First-principles data

Crystal, Symmetry, System, Method, Direction-averaged surface stress (tensile positive) [N/m]
Ca3As2, No. 164, "(0001) surface, Ca-terminated, with As beneath", r²SCAN+rVV10, 1.0
La2IrO5, No. 87, "(121) surface, O-terminated, with O and LaIrO beneath", r2SCAN meta-GGA, 0.6
EuCuO2, R-3m, "(01-12) surface, ending in O over EuCu", r2SCAN meta-GGA, 0.4
MoRu3, No. 194, "(10-11) surface, MoRu-terminated, with 2 Ru beneath", r2SCAN meta-GGA, 2.8
MgAu2Ga, No. 194, "(10-10) surface, terminated by half a layer of Ga, with MgAu2 beneath", r2SCAN meta-GGA, 0.5
Ag2Pd(NO2)4, No. 14, "(001) surface, terminated by O (out of AgN2O), with O, AgN2 (out of AgN2O) and 3 O beneath", r2SCAN meta-GGA, 0.2
rock-salt ScN, Fm-3m, "(110) surface, ending in half a plane of ScN over ScN", r2SCAN meta-GGA, 0.6
HgCdS2, Pmn21, "(100) surface, ending in HgCdS2 over HgCdS2", r²SCAN+rVV10, 0.2
USbTe, No. 129, "(100) surface, USbTe-terminated, with USbTe beneath", r²SCAN+rVV10, 0.9
EuCo2Al9, No. 191, "(10-10) surface, terminated by half a layer of EuAl, with 2 Al beneath", r2SCAN meta-GGA, 0.4